compound	space group	system	theory	remark	result
monoclinic hafnium oxide	P2₁/c	N–Lu defect pair (N_O–Lu_Hf)	DFT-r2SCAN	-	ΔE relative to the closest pair (lowest found, q = -2, d = 3.84 Å) -0.20 eV; ΔE relative to the closest pair (lowest found, q = -2, d = 4.02 Å) -0.20 eV; ΔE relative to the closest pair (lowest found, q = -2, d = 4.24 Å) -0.20 eV; ΔE relative to the closest pair (lowest found, q = -2, d = 4.36 Å) -0.21 eV; ΔE relative to the closest pair (lowest found, q = -2, d = 4.45 Å) -0.19 eV; ΔE relative to the closest pair (lowest found, q = -2, d = 4.49 Å) -0.12 eV
diamond cubic Si	Fd-3m	Bi on Si's site next to C on Si's site	DFT-r2SCAN	-	ΔE relative to the closest pair (lowest found, q = +1, d = 3.85 Å) -0.08 eV; ΔE relative to the closest pair (lowest found, q = +1, d = 4.52 Å) 0.05 eV; ΔE relative to the closest pair (lowest found, q = +1, d = 5.45 Å) 0.00 eV
monoclinic zirconia	P2₁/c	Ti–Ga defect pair (Ti_Zr–Ga_Zr)	DFT-r2SCAN	-	ΔE relative to the closest pair (lowest found, q = -1, d = 4.56 Å) 0.10 eV
zinc oxide (ZnO)	-	vacancy–Na defect pair (v_O–Na_Zn)	DFT-r2SCAN	-	ΔE relative to the closest pair (lowest found, q = +1, d = 3.23 Å) 0.44 eV; ΔE relative to the closest pair (lowest found, q = +1, d = 3.79 Å) 0.53 eV; ΔE relative to the closest pair (lowest found, q = +1, d = 4.57 Å) 0.55 eV
gallium nitride (GaN)	-	O–As defect pair (O_N–As_N)	DFT-r2SCAN	-	ΔE relative to the closest pair (lowest found, q = +1, d = 4.5 Å) 0.09 eV
zinc-blende silicon carbide	-	vacancy–P defect pair (v_C–P_Si)	DFT-r2SCAN	-	ΔE relative to the closest pair (lowest found, q = +1, d = 3.61 Å) 0.83 eV
quartz (silica)	P3₂21	N–Al defect pair (N_O–Al_Si)	DFT-r2SCAN	-	ΔE relative to the closest pair (lowest found, q = -2, d = 3.53 Å) -1.13 eV; ΔE relative to the closest pair (lowest found, q = -2, d = 3.62 Å) -1.28 eV
gallium arsenide (GaAs)	-	O–Ga defect pair (O_As–Ga_As)	DFT-r2SCAN	-	ΔE relative to the closest pair (lowest found, q = -1, d = 5.67 Å) 0.42 eV
zinc-blende Si₀.₅Ge₀.₅	-	B–As defect pair (B_Si–As_Si), ordered alloy structure	DFT-r2SCAN	As_Si–B_Si(0) can rearrange into a lower defect	ΔE relative to the closest pair (lowest found, q = 0, d = 5.55 Å) 0.10 eV
2H-molybdenum disulfide	P6₃/mmc	Se–N defect pair (Se_S–N_S)	DFT-r2SCAN	N_S–Se_S(-1) has its parts in two layers	ΔE relative to the closest pair (lowest found, q = -1, d = 4.44 Å) 0.04 eV; ΔE relative to the closest pair (lowest found, q = -1, d = 4.77 Å) 0.01 eV
indium phosphide (InP)	-	Si–Cd defect pair (Si_In–Cd_In)	DFT-r2SCAN	-	ΔE relative to the closest pair (lowest found, q = 0, d = 5.91 Å) 0.13 eV
rutile SnO2	P42/mnm	Nb on Sn's site next to Zn on Sn's site	DFT-r2SCAN	-	ΔE relative to the closest pair (lowest found, q = -1, d = 4.76 Å) 0.83 eV
sinoite (disilicon dinitride oxide)	-	P–C defect pair (P_Si–C_N)	DFT-r2SCAN	-	ΔE relative to the closest pair (lowest found, q = 0, d = 3.21 Å) 1.01 eV; ΔE relative to the closest pair (lowest found, q = 0, d = 3.23 Å) 1.04 eV; ΔE relative to the closest pair (lowest found, q = 0, d = 3.47 Å) 1.02 eV; ΔE relative to the closest pair (lowest found, q = 0, d = 3.89 Å) 1.06 eV; ΔE relative to the closest pair (lowest found, q = 0, d = 3.9 Å) 1.06 eV
germanium (Ge)	-	Sb–B defect pair (Sb_Ge–B_Ge)	DFT-r2SCAN	-	ΔE relative to the closest pair (lowest found, q = 0, d = 4.01 Å) 0.12 eV; ΔE relative to the closest pair (lowest found, q = 0, d = 4.71 Å) 0.19 eV; ΔE relative to the closest pair (lowest found, q = 0, d = 5.68 Å) 0.21 eV
aluminum arsenide (AlAs)	-	vacancy–Be defect pair (v_As–Be_Al)	DFT-r2SCAN	-	ΔE relative to the closest pair (lowest found, q = +2, d = 4.71 Å) 0.65 eV
CuAu-I ordered In₀.₅Ga₀.₅As	-	vacancy–Te defect pair (v_Ga–Te_As), ordered alloy structure	DFT-r2SCAN	-	ΔE relative to the closest pair (lowest found, q = -2, d = 4.84 Å) 0.53 eV; ΔE relative to the closest pair (lowest found, q = -2, d = 5.01 Å) 0.54 eV